DFT results

At the HSE06 on r2SCAN geometries level, the metal atom (of those within 4 Å) whose 1s level changes most at interstitial H (charge +1) in amorphous In-Zn-O with In:Zn = 1:3 (remark: such values missed their lab check; a learned potential made the glass; some sites include a lasting rearrangement of the glass) shows a mean absolute ⁶⁷Zn quadrupolar coupling constant C_Q over 25 sites where that atom is Zn of 27.4 MHz, a ⁶⁷Zn C_Q magnitude (min of 25 Zn sites) of 7.8 MHz, a largest absolute ⁶⁷Zn quadrupole coupling constant C_Q among 25 sites occupied by Zn of 57.4 MHz, a 1σ scatter of absolute ⁶⁷Zn C_Q values over 25 sites occupied by Zn of 14.6 MHz, a magnitude of the ⁶⁷Zn quadrupole coupling constant C_Q (e²qQ/h), mean of 5 sites bonded to 3 O of 50.6 MHz and a magnitude of the ⁶⁷Zn quadrupole coupling constant C_Q (e²qQ/h), mean of 20 sites bonded to 4 O of 21.7 MHz.
According to LAK on r2SCAN geometries, the metal atom (of those within 4 Å) whose 1s level changes most at interstitial H (charge +1) in amorphous multicomponent oxide with In, Ga and Zn cations in a mole ratio of 2:1:2 (remark: such values missed their lab check; a learned potential made the glass; some sites aren't minima in HSE06; some sites include a lasting rearrangement of the glass) has a mean absolute ⁶⁷Zn quadrupolar coupling constant C_Q over 14 sites where that atom is Zn of 22.2 MHz, a ⁶⁷Zn C_Q magnitude (min of 14 Zn sites) of 12.0 MHz, a largest absolute ⁶⁷Zn quadrupole coupling constant C_Q among 14 sites occupied by Zn of 31.5 MHz and a 1σ scatter of absolute ⁶⁷Zn C_Q values over 14 sites occupied by Zn of 5.8 MHz.
At the r2SCAN meta-GGA level, the metal atom (of those within 4 Å) whose 1s level changes most at interstitial H (charge +1) in amorphous multicomponent oxide with In, Ga and Zn cations in a mole ratio of 1:3:6 (remark: such values missed their lab check; a learned potential made the glass; some sites aren't minima in HSE06; some sites include a lasting rearrangement of the glass) shows a magnitude of the ⁶⁷Zn quadrupole coupling constant C_Q (e²qQ/h), mean of 3 sites bonded to 5 O of 15.2 MHz.
According to LAK on r2SCAN geometries, the metal atom (of those within 4 Å) whose 1s level changes most at an O vacancy (charge +2) in amorphous multicomponent oxide with In, Ga and Zn cations in a mole ratio of 1:1:4 (remark: such values missed their lab check; a learned potential made the glass; some sites include a lasting rearrangement of the glass) has a mean absolute ⁶⁷Zn quadrupolar coupling constant C_Q over 17 sites where that atom is Zn of 47.0 MHz, a ⁶⁷Zn C_Q magnitude (min of 17 Zn sites) of 19.5 MHz, a largest absolute ⁶⁷Zn quadrupole coupling constant C_Q among 17 sites occupied by Zn of 56.3 MHz, a 1σ scatter of absolute ⁶⁷Zn C_Q values over 17 sites occupied by Zn of 10.6 MHz and a magnitude of the ⁶⁷Zn quadrupole coupling constant C_Q (e²qQ/h), mean of 13 sites bonded to 3 O of 51.4 MHz.